First-principles data

At the GGA-PBEsol level, VHfO₄ in #12 ((001) in-plane biaxial strain of +1.6%) shows a highest spin magnetic moment among all atomic sites of 0.972 μ_B, a total energy per atom referenced to zero strain of 5.955 meV/atom and a ⟨σ∥⟩ (tension positive) of 4.852 GPa.
At the DFT-LDA level, CoScC in #131 (ferromagnetic order) (remark: doubtful) shows a highest spin magnetic moment among all atomic sites of 0.000 μ_B.
According to GGA-PBEsol, NiCrSi in #62 (two-up, two-down spin sequence) has a highest spin magnetic moment among all atomic sites of 1.214 μ_B, an energy relative to the ferromagnetically initialized state of 50.43 meV per Cr atom and a DOS within ~0.4 eV of EF of 1.006 states/eV per atom.
At the TASK level, MnAlSbS in R3m (remark: not the ground state) shows a highest spin magnetic moment among all atomic sites of 4.565 μ_B.
At the DFT-LDA level, FeTlO3 in R-3 (+2.25% shear strain between [1-100] and [11-20]) shows a highest spin magnetic moment among all atomic sites of 1.947 μ_B.
According to GGA-PBEsol, Zn₂CuP₂O₈ in #2 ((100) in-plane biaxial strain of -2.4%) has a highest spin magnetic moment among all atomic sites of 0.618 μ_B, a total energy per atom referenced to zero strain of 6.746 meV/atom and a ⟨σ∥⟩ (tension positive) of -3.816 GPa.
At the HSE level, MnCrF₆ in #148 (with the lattice vectors of CrNiF₆) shows a highest spin magnetic moment among all atomic sites of 3.715 μ_B.
At the MGGAC level, NbVO₄ in #115 shows a highest spin magnetic moment among all atomic sites of 1.871 μ_B.
At the SOGGA level, Cu₂Ce₂O₂TeS in #74 shows a highest spin magnetic moment among all atomic sites of 0.881 μ_B.
According to PBEsol+SOC, Mn2GeBr6 in P-31m (P-31m order with 33% unlike pairs) has a highest spin magnetic moment among all atomic sites of 4.421 μ_B and a maximum on-site orbital magnetic moment (absolute value) of 0.013 μ_B.
At the HSE level, C₆H₁₈Cr₂N₁₂ in #148 (uniaxial strain ε = -1.6% along [11̄00]) shows a highest spin magnetic moment among all atomic sites of 2.731 μ_B.
According to HSE, MnZrSrBaO₆ in #216 (spin spiral, turn angle 120°) has a highest spin magnetic moment among all atomic sites of 2.583 μ_B and a ΔE vs. the calculation with initially parallel spins of -11.41 meV per Mn atom.